Computed values

crystal & space group & case & theory & remark & surface energy γ [J/m2] \\
\hline
CoTeO$_3$ & #62 & (001) surface, 10.5 Å film & PBEsol & not the ground state & 0.63 \\
InGaPSb & #25 & (100) surface, 18.9 Å film & SOGGA & doubtful: it includes the strain energy of another functional's geometry & 0.40 \\
Ni$_2$AgCu$_5$ & #25 & (110) surface, 6.2 Å film & r2SCAN+rVV10 & doubtful: it includes the strain energy of another functional's geometry & 1.84 \\
Ag$_5$Cu$_4$ & #157 & (10$\bar{1}$0) surface, 8.3 Å film & HSE06 & doubtful: it includes the strain energy of another functional's geometry & 0.97 \\
Sc$_3$GaO & #194 & (10$\bar{1}$0) surface, 21.0 Å film & HSE06 & doubtful: it includes the strain energy of another functional's geometry & 1.28 \\
CsKNa$_2$Te$_2$ & #164 & (10$\bar{1}$0) surface, 18.5 Å film & r2SCAN & - & 0.52 \\
Hf$_2$Au$_3$ & #139 & (110) surface, 7.3 Å film & PBEsol & - & 1.52 \\
HfNiP & #62 & (010) surface, 5.5 Å film & PBEsol & - & 2.35 \\
PuCl$_3$ & #176 & (0001) surface, 6.2 Å film & LDA+U & - & 0.37 \\
NiSiSe & #29 & (010) surface, 11.4 Å film & PBEsol & - & 0.73 \\
Ce$_2$Si$_7$ & #65 & (110) surface, 22.8 Å film & r2SCAN & - & 1.05 \\
MgRuRhSi & #216 & (110) surface, 10.5 Å film & AM05 & doubtful: it includes the strain energy of another functional's geometry & 2.08 \\